When the (101) facet of Ag₉Cu (P4/mmm, no. 123) (11.3 Å thick layer) is calculated with r2SCAN, the surface energy per unit area is 1.12 J/m2.
When the (001) facet of HfNb₂Mo₈ (C2/m, no. 12) (20.6 Å thick layer) is calculated with MACE-MPA-0 (machine-learned potential), the surface energy per unit area is 2.85 J/m2.
When the (010) surface of GaO (Immm) (4.0 Å film) is calculated with HSE06, the surface energy per unit area is 0.40 J/m2.
We ran PBEsol on the (001) facet of Fe₂Ni (Cmcm, no. 63) (5.1 Å thick layer) and found that its surface energy per unit area is 2.70 J/m2.
When the (100) facet of ordered InP₀.₄As₀.₆ (I-4m2, no. 119) (4.2 Å thick layer) is calculated with PET-OMat-S+D3(BJ) (machine-learned potential), the surface energy per unit area is 0.61 J/m2.
We ran LDA on the (11-20) facet of InVSe₂ (P-6m2, no. 187) (4.9 Å thick layer) (remark: doubtful: it includes the strain energy of another functional's geometry) and found that its surface energy per unit area is 0.99 J/m2.
When the (10-10) surface of La3Pd2CuIn3 (P-62m) (19.7 Å film) is calculated with SG4 (remark: doubtful: it includes the strain energy of another functional's geometry), the surface energy per unit area is 1.24 J/m2.
We ran PET-OMat-S (machine-learned potential) on the (0001) facet of Mg₃La (P6₃/mmc, no. 194) (10.5 Å thick layer) and found that its surface energy per unit area is 0.71 J/m2.
When the (101) surface of Sc3PdGa2 (P4/mmm) (12.6 Å film) is calculated with r2SCAN, the surface energy per unit area is 1.59 J/m2.
We ran PET-MAD-S 1.6 (machine-learned potential) on the (010) facet of ordered In₀.₅Al₀.₅Se (P-1, no. 2) (20.2 Å thick layer) and found that its surface energy per unit area is 0.16 J/m2.
When the (001) facet of Sc₂ZnN (Cmcm, no. 63) (6.6 Å thick layer) is calculated with HISS (remark: doubtful: it includes the strain energy of another functional's geometry), the surface energy per unit area is 1.48 J/m2.
When the (001) facet of ordered Sc₀.₆Ga₀.₄N (Immm, no. 71) (7.7 Å thick layer) is calculated with rMS-RPBEl (remark: doubtful: it includes the strain energy of another functional's geometry), the surface energy per unit area is 2.52 J/m2.
When the (100) surface of Ba3SiCl2 (Immm) (7.0 Å film) is calculated with PBEsol, the surface energy per unit area is 0.52 J/m2.
We ran r2SCAN+SOC on the (110) facet of BaAgAsTe₃ (P2₁/m, no. 11) (7.8 Å thick layer) (remark: doubtful: it includes the strain energy of another functional's geometry) and found that its surface energy per unit area is 0.26 J/m2.
We ran PBEsol on the (101) facet of Mg₅Zn₄Al₄ (I4/m, no. 87) (11.3 Å thick layer) and found that its surface energy per unit area is 0.94 J/m2.
When the (001) facet of Ti₄VN₄ (I4/m, no. 87) (4.2 Å thick layer) is calculated with TM (remark: doubtful: it includes the strain energy of another functional's geometry), the surface energy per unit area is 1.90 J/m2.
We ran PBEsol on the (100) facet of V₈Ni (I4/mmm, no. 139) (4.3 Å thick layer) (remark: doubtful: the cells may be in different spin or electronic states, so their differences needn't come from the stated change) and found that its surface energy per unit area is 3.16 J/m2.
When the (10-10) facet of Zr₂NiP₂ (P6₃/mmc, no. 194) (9.7 Å thick layer) is calculated with PBEsol, the surface energy per unit area is 2.37 J/m2.
We ran PET-OMAD-S (machine-learned potential) on the (001) facet of Y₂Au (Pnma, no. 62) (13.3 Å thick layer) and found that its surface energy per unit area is 1.03 J/m2.
When the (110) facet of Ti₂MoPd (Fm-3m, no. 225) (4.4 Å thick layer) is calculated with HSE12s (remark: doubtful: it includes the strain energy of another functional's geometry), the surface energy per unit area is 2.26 J/m2.
We ran r2SCAN on the (11-20) surface of LaPtPdIn (P-6m2) (6.9 Å film) and found that its surface energy per unit area is 1.11 J/m2.
When the (110) surface of TaRh4Al5 (P4/mmm) (8.3 Å film) is calculated with r2SCAN+SOC (remark: doubtful: it includes the strain energy of another functional's geometry), the surface energy per unit area is 2.08 J/m2.
We ran HSE06 on the (100) facet of SrRuSn₃ (I4mm, no. 107) (9.6 Å thick layer) (remark: doubtful: it includes the strain energy of another functional's geometry) and found that its surface energy per unit area is 0.78 J/m2.
When the (110) surface of Sc2PdAg (Fm-3m) (9.4 Å film) is calculated with AM05, the surface energy per unit area is 1.37 J/m2.